DFT results

## gas-phase reaction SiHMe3 → SiMe3 + H
PBE0-D3(BJ) results
reactant Si-H distance to the leaving group: 1.493 angstrom
total Wiberg-Mayer bond order to the leaving ligand: 0.92
relaxed force constant of the bond that breaks: 271 N/m
total Bader charge of the departing ligand in the reactant complex: -0.69 e
electronic bond dissociation energy without fragment relaxation: 391 kJ/mol

## the gas-phase reaction SiH3Et → SiH2Et + H
PBE0-D3(BJ) results
reactant Si-H distance to the leaving group: 1.489 angstrom
total Wiberg-Mayer bond order to the leaving ligand: 0.96
relaxed force constant of the bond that breaks: 278 N/m
total Bader charge of the departing ligand in the reactant complex: -0.68 e
electronic bond dissociation energy without fragment relaxation: 386 kJ/mol